Simulation summary

[r²SCAN+rVV10] wurtzite CoO(0001) with 5.7 bridging OH per nm² (a model of native cobalt oxide), reaction RuCpEt(CO)2 → Ru(C5H5)Et(CO)* + CO (RuCpEt(CO)2 = dicarbonyl(cyclopentadienyl)(ethyl)ruthenium), 1.40 nm² of surface per supercell (remark: not checked against measurements): final-state energy with products adsorbed, relative to reactants at infinite separation = 0.36 eV
[transition-state theory on r²SCAN+rVV10] amorphous WO3 with 4.1 OH per nm² (a model of tungsten's native oxide), carrying the product of O-H* + Ru(dmpd)2 → O-Ru(dmpd)* + Hdmpd, reaction Ru(dmpd)* + H2 → RuH(dmpd)* + H* (with that H on an atom that held the fragment), surface cell area 1.46 nm², p = 10 Pa (remark: not checked against measurements; an unconfirmed saddle; one patch of a glass that a learned potential made; the path was followed in a higher electronic state; the precursor's own reaction is doubtful; with estimated vibrations): log10 of the frequency factor for reaction of the adsorbed molecule in s⁻¹ at 250 °C = 12.7, log k (base 10, k in s⁻¹) for the surface reaction from the adsorbed state at 250 °C = -2.6
[ωB97M-V//r²SCAN+rVV10] non-crystalline Al2O3 with an areal fluorine density of 7.2 atoms nm⁻², reaction F* + HfCl4 → Cl* + HfFCl3 at a full inhibitor layer of aniline (bound by aniline → aniline*; 0.9 per nm²), 1.11 nm² of surface per supercell (remark: not checked against measurements; in the adsorbed product the ligand only bridges to the surface; one patch of a glass that a learned potential made; the slab has a lower form): final-state energy with products adsorbed, relative to reactants at infinite separation = -1.51 eV
[transition-state theory on rev-vdW-DF2//r²SCAN+rVV10] TiN (100), bare, RuO4 adsorbed on a full inhibitor layer of hexafluoroacetylacetone (enol) (bound by Hhfac → C5HO2F6* + ½ H2; 2.8 per nm²), less one molecule per cell,, surface cell area 1.78 nm², p = 10 Pa (remark: not checked against measurements; its electronic state is in doubt; with estimated vibrations): log10 of the equilibrium fractional coverage by the intact molecule at 250 °C, ignoring reactions = 0.0